- Be4 Cd1 Te5 in No. 119: r²SCAN shear modulus 32 GPa, elastic modulus (E) 81 GPa
- chalcopyrite AgAlSe2 in No. 122: r2SCAN+rVV10 formation energy -0.7 eV/atom
- Ca1 O2 in No. 139: r²SCAN formation energy -2.1 eV/atom; vs measured: formation enthalpy = -157.5 kcal/mol (CaC2 type, 298 K)
- Mg1 Mo2 O4 in No. 227: r2SCAN+U+rVV10, without spin-orbit coupling, at 300 K electron density-of-states effective mass 0.51 m0, hole density-of-states effective mass 2.27 m0
- Mg4Mo2O9 in C2/c: r2SCAN+rVV10 maximum local magnetic moment 0.48 Bohr magnetons, μ0M 0.15 T, E(lowest non-FM order) − E(FM) 2 meV per magnetic atom
- HfTiAl in P63/mmc: r²SCAN mean atomic volume 18 Å³/atom
- (001)-oriented Cs1 Se2 Sn1 Te1 surface in No. 2: r2SCAN+rVV10 surface formation energy 0.2 J m-2
- Sc2OSe2 in C2/m: HSE06 mean atomic volume 20 Å³/atom
- Ge4 Li1 Mg8 in No. 221: r2SCAN+rVV10 K0 53 GPa
- Cu2 Mg1 S1 Se3 Si1 in No. 31: r²SCAN density 4.41 g/cm³, decomposition energy (negative if stable) 14 meV atom⁻¹, cohesive energy of the solid 3.78 eV/atom
- Ca8La8Co7MnNb8O48 in P1: r2SCAN+U shear modulus 67 GPa, elastic modulus (E) 176 GPa
- O8 Se7 Te1 Zr8 in No. 146: r2SCANh calculated fundamental gap including spin–orbit effects 2.59 eV, density 6.33 g/cm³, decomposition energy (negative if stable) 69 meV atom⁻¹
- Ag2 Ge1 Mg1 Te4 in No. 82: r2SCAN+rVV10 shear modulus 13 GPa, elastic modulus (E) 36 GPa
- NdZr15O32 in P1: PBEsol (remark: 4f moments left out) total magnetic moment per atom 0.0 μB per atom
- KBaNbS4 in Pnma: HSE06 calculated direct gap Eg^dir 2.97 eV, calculated fundamental gap including spin–orbit effects 2.97 eV
- As1 Bi1 Mn1 O5 in No. 2: r2SCAN+U density 6.25 g/cm³, decomposition energy (negative if stable) -29 meV atom⁻¹